We ran r2SCAN+rVV10 with HSE06 band edges on K_{Sb} in rhombohedral Sb2Te3 (atoms exchanged with reservoirs of the pure elements) (remark: an unsure finite-size correction; not checked against measurements) and found that its formation energy with Fermi level in mid gap is -1.58 eV and its most stable charge with Fermi level in mid gap is -2 e.
When P_{i} in MgZn3Se4 in P-43m, #215 (ordered compound, μ_i set to the pure elements) is calculated with DFT-HSE06 (remark: a lower state may be missing; not checked against measurements), the formation energy with Fermi level in mid gap is 3.00 eV, the most stable charge with Fermi level in mid gap is 1 e, the formation energy with Fermi level at valence band top (charge +1) is 1.68 eV, the formation energy with Fermi level at valence band top (charge 0) is 3.29 eV and the formation energy with Fermi level at valence band top (charge -1) is 4.95 eV.
When interstitial Li in orthorhombic Sb2Se3 in Pnma (with the pure elements as reservoirs) is calculated with rev-vdW-DF2 with HSE06 band edges (remark: a lower state may be missing; not checked against measurements), the formation energy with Fermi level in mid gap is -1.48 eV and the most stable charge with Fermi level in mid gap is 1 e.
When C_{Ga} in luzonite Ga3AlAs4 (ordered compound, μ_i set to the pure elements) is calculated with rev-vdW-DF2 with HSE06 band edges (remark: not checked against measurements), the formation energy with Fermi level in mid gap is 4.28 eV and the most stable charge with Fermi level in mid gap is 1 e.
We ran r2SCAN with HSE06 band edges on Ru_{In} in InAlP2 in P-4m2, #115 (atoms exchanged with reservoirs of the pure elements) (remark: not checked against measurements) and found that its formation energy with Fermi level in mid gap is 1.91 eV and its most stable charge with Fermi level in mid gap is 0.00 e.
When Cd_{Al} in InAl3P4 in P-43m, #215 (ordered compound, μ_i set to the pure elements) is calculated with rev-vdW-DF2 with HSE06 band edges (remark: not checked against measurements), the formation energy with Fermi level in mid gap is 1.58 eV and the most stable charge with Fermi level in mid gap is -1 e.
We ran rev-vdW-DF2 with HSE06 band edges on Pt_{Hf} in HfZrO4 in P-1, #2 (ordered compound, μ_i set to the pure elements) (remark: not checked against measurements) and found that its formation energy with Fermi level in mid gap is 10.22 eV and its most stable charge with Fermi level in mid gap is 0.00 e.
We ran rev-vdW-DF2 with HSE06 band edges on Si_{Mg} in Mg3CdTe4 in P-43m, #215 (ordered compound, μ_i set to the pure elements) (remark: not checked against measurements) and found that its formation energy with Fermi level in mid gap is 3.18 eV and its most stable charge with Fermi level in mid gap is 1 e.
We ran rev-vdW-DF2 with HSE06 band edges on Sn_{Zn} in sphalerite (ZnS) (atoms exchanged with reservoirs of the pure elements) (remark: not checked against measurements) and found that its formation energy with Fermi level in mid gap is 2.37 eV and its most stable charge with Fermi level in mid gap is 0.00 e.
When Pb on B's site in Al7BN8 in Cm (an ordered alloy, with the pure elements as reservoirs) is calculated with r2SCAN with HSE06 band edges (remark: not converged with the cell's size; not checked against measurements), the formation energy with Fermi level in mid gap is 3.36 eV and the most stable charge with Fermi level in mid gap is 1 e.
When As_{O} in B-Ta2O5 in C2/c, #15 (8f Wyckoff site, 2 Ta neighbours at a mean 1.92 Å, elemental reservoirs) is calculated with rev-vdW-DF2 with HSE06 band edges (remark: an unsure finite-size correction; not checked against measurements), the formation energy with Fermi level in mid gap is 3.48 eV and the most stable charge with Fermi level in mid gap is 5 e.
We ran DFT-HSE06 on W_{Li} in ferroelectric LiNbO3 (atoms exchanged with reservoirs of the pure elements) (remark: an unsure finite-size correction; a hybrid suits this metal reservoir poorly; not checked against measurements) and found that its formation energy with Fermi level in mid gap is -1.76 eV.